Task: estimate the PET-MAD-S 1.6 (machine-learned potential) result for Ge$_3$PbSe$_2$Sn$_4$Te$_6$ (Pm).
Answer: v$_t$ (polycrystal) 1.692 km s⁻¹ and elastic Debye temperature θ$_D$ 179.1 K

Task: estimate the DFT (r2SCAN) result for HfSn2SiO8 (Immm).
Answer: v$_t$ (polycrystal) 3.817 km s⁻¹ and elastic Debye temperature θ$_D$ 568.5 K

Task: estimate the PET-MAD-S 1.6 (machine-learned potential) result for Cu8Li5Zn (C2/m).
Answer: v$_t$ (polycrystal) 2.235 km s⁻¹ and elastic Debye temperature θ$_D$ 325.7 K

Task: estimate the PET-MAD-S 1.6 (machine-learned potential) result for Ca$_3$Cd$_2$Zn$_2$ (Immm).
Answer: v$_t$ (polycrystal) 1.987 km s⁻¹ and elastic Debye temperature θ$_D$ 223.1 K

Q: What does DFT (PBEsol) give for WPd2 (Immm)?
A: The v$_t$ (polycrystal) is 2.851 km s⁻¹ and the elastic Debye temperature θ$_D$ is 388.1 K.

Q: What does DFT (r2SCAN) give for AlGaGe$_4$Sb$_2$ (I-4)?
A: The v$_t$ (polycrystal) is 2.792 km s⁻¹ and the elastic Debye temperature θ$_D$ is 309.8 K.

Task: estimate the DFT (r2SCAN) result for BiSc$_3$Te$_3$Y (Amm2).
Answer: v$_t$ (polycrystal) 2.304 km s⁻¹ and elastic Debye temperature θ$_D$ 254.8 K

Q: What does PET-OMAD-S (machine-learned potential) give for CsRbS$_4$Sn$_2$Sr (Cm)?
A: The v$_t$ (polycrystal) is 1.520 km s⁻¹ and the elastic Debye temperature θ$_D$ is 162.6 K.

Task: estimate the SevenNet-l3i5 (machine-learned potential) result for Cd$_4$FeOSe$_3$Te (P1).
Answer: v$_t$ (polycrystal) 1.454 km s⁻¹ and elastic Debye temperature θ$_D$ 164.3 K

Q: What does PET-OMat-S (machine-learned potential) give for CsAgRuBr3Cl3 (P1)?
A: The v$_t$ (polycrystal) is 0.950 km s⁻¹ and the elastic Debye temperature θ$_D$ is 96.10 K.

Task: estimate the DFT (PBEsol) result for Zr6Fe7 (R-3m).
Answer: v$_t$ (polycrystal) 2.510 km s⁻¹ and elastic Debye temperature θ$_D$ 339.2 K

Q: What does DFT (r2SCAN) give for La$_2$O$_6$ScY (R3)?
A: The v$_t$ (polycrystal) is 2.959 km s⁻¹ and the elastic Debye temperature θ$_D$ is 399.3 K.

Q: What does DFT (r2SCAN) give for Fe$_3$Ni$_5$Pt$_2$ (P4/mmm)?
A: The v$_t$ (polycrystal) is 2.232 km s⁻¹ and the elastic Debye temperature θ$_D$ is 326.5 K.

Q: What does DFT (r2SCAN) give for Cl$_6$KMn$_2$Rb (Cmmm)?
A: The v$_t$ (polycrystal) is 2.397 km s⁻¹ and the elastic Debye temperature θ$_D$ is 271.4 K.

Task: estimate the PET-OMat-S (machine-learned potential) result for Co$_8$Fe$_2$Ni$_5$Pd (Cm).
Answer: v$_t$ (polycrystal) 3.120 km s⁻¹ and elastic Debye temperature θ$_D$ 461.4 K

Task: estimate the MACE-MPA-0 (machine-learned potential) result for HgSSeZn (Cc).
Answer: v$_t$ (polycrystal) 1.763 km s⁻¹ and elastic Debye temperature θ$_D$ 201.1 K